Relaxed structures from a DFT study of an O vacancy holding one H in amorphous In-W-Zn oxide (In:W:Zn = 3:1:2)

They can include metastable forms and reference structures, such as a clean host or a free molecule. Learned potentials proposed many of the starting structures, and made any amorphous part.

A periodic cell (HIn30O94W10Zn20, charge +1), relaxed in HSE06:
155
Lattice="12.8307 0 0 0 12.8307 0 0 0 12.8307" pbc="T T T"
O 11.081 2.698 0.103
O 12.393 5.183 0.085
In 10.945 11.576 0.074
O 2.22 5.337 0.179
O 7.234 11.152 0.221
O 0.966 2.808 0.412
O 4.484 2.862 0.371
In 8.964 3.253 0.359
In 6.97 6.305 0.544
O 9.204 9.265 0.528
O 3.392 8.737 0.728
O 11.545 8.329 0.948
In 4.083 4.86 1.048
O 0.972 10.94 1.144
W 0.801 4.657 1.236
W 12.267 1.835 1.297
O 6.661 8.573 1.305
In 2.764 1.813 1.431
O 7.668 1.834 1.435
O 8.854 6.75 1.411
In 0.779 8.872 1.405
Zn 5.797 2.032 1.579
In 8.43 12.584 1.667
O 6.149 4.833 1.98
W 10.112 7.81 1.989
O 10.274 11.56 1.95
O 0.986 0.926 2.204
O 2.515 3.798 2.218
O 9.492 3.767 2.34
O 12.479 3.533 2.351
O 0.812 5.896 2.488
Zn 3.979 8.15 2.472
O 11.257 1.237 2.57
O 4.35 1.615 2.843
O 4.047 6.205 2.751
Zn 6.583 9.742 2.943
O 7.078 11.567 2.861
O 1.99 8.331 3.017
O 10.939 6.616 3.052
In 0.618 11.874 3.074
O 9.449 8.881 3.223
O 12.413 9.9 3.221
Zn 10.97 4.502 3.301
In 8.358 2.577 3.585
Zn 10.583 10.523 3.568
O 8.896 0.531 3.689
O 4.779 9.376 3.655
W 5.946 5.241 3.777
In 2.261 6.468 4.025
Zn 2.843 3.495 4.065
O 6.451 1.827 4.219
O 6.331 6.903 4.212
O 7.402 4.432 4.291
O 1.947 11.011 4.412
Zn 3.806 10.818 4.517
In 0.89 9.148 4.643
O 4.686 4.316 4.662
W 4.829 1.304 4.778
In 7.654 11.892 4.798
O 4.952 12.379 4.785
In 10.554 0.459 4.916
O 12.438 12.457 4.855
O 2.964 1.83 5.015
Zn 11.348 6.95 4.978
O 7.085 9.713 4.97
O 2.044 4.778 5.241
O 11.39 4.951 5.19
O 0.487 7.114 5.157
O 9.688 11.084 5.184
O 9.494 2.581 5.352
In 5.449 8.392 5.509
O 3.717 7.19 5.593
In 8.731 9.102 5.983
O 10.543 8.24 6.078
Zn 10.009 4.274 6.38
In 0.318 5.243 6.437
O 4.354 10.101 6.37
O 5.102 1.7 6.496
O 0.543 9.54 6.609
In 0.547 11.734 6.623
O 7.926 12.709 6.631
Zn 2.016 2.244 6.686
In 3.52 5.503 6.773
O 8.405 5.321 6.869
O 10.604 0.644 7.01
O 6.95 7.717 6.97
In 8.638 1.754 7.117
H 2.305 11.411 7.098
Zn 11.551 9.234 7.378
O 0.545 3.405 7.467
O 5.631 5.162 7.457
O 0.949 0.785 7.613
O 3.297 3.577 7.643
O 1.749 6.246 7.671
Zn 1.433 8.127 7.711
O 11.415 5.778 7.848
In 9.519 11.784 7.834
O 8.648 9.928 7.872
O 10.161 3.087 8.002
W 7.241 6.088 7.963
O 11.62 11.076 8.014
In 5.306 3.079 8.064
W 3.946 10.465 8.107
In 11.945 1.932 8.198
O 7.24 2.473 8.394
O 2.672 9.366 8.625
O 3.833 12.125 8.73
O 12.421 8.087 8.829
O 8.561 7.257 8.929
O 5.437 9.891 8.88
Zn 2.215 0.298 9.095
In 7.305 8.922 9.157
In 1.862 3.725 9.309
O 6.008 6.955 9.346
O 7.705 4.982 9.436
W 11.693 6.53 9.434
Zn 9.239 3.743 9.509
O 8.696 12.733 9.515
Zn 12.13 11.58 9.814
O 11.46 0.681 9.858
O 2.781 1.934 9.954
O 0.064 3.003 10.211
O 5.321 3.421 10.201
O 0.299 5.806 10.168
O 10.533 5.061 10.31
O 2.975 5.168 10.268
Zn 7.05 2.358 10.359
In 5.015 5.548 10.451
O 1.014 12.4 10.467
O 10.708 7.503 10.717
Zn 9.814 0.964 10.75
In 8.834 6.305 10.835
O 3.515 7.768 10.807
O 7.826 10.049 10.853
Zn 0.143 1.271 11.016
O 8.848 2.606 11.107
In 7.508 12.137 11.098
O 6.136 0.836 11.197
In 4.272 1.773 11.353
Zn 11.783 3.999 11.437
In 1.878 6.557 11.355
O 11.742 10.532 11.411
O 3.036 10.596 11.402
Zn 11.899 8.652 11.74
O 7.6 7.685 11.809
W 3.862 9.126 11.902
O 5.567 9.439 11.881
O 0.919 8.165 12.241
In 1.685 11.917 12.343
O 8.181 4.975 12.352
O 9.258 12.743 12.401
O 5.135 5.988 12.484
O 3.089 0.537 12.685
W 7.561 9.387 12.703
O 12.411 0.423 12.824
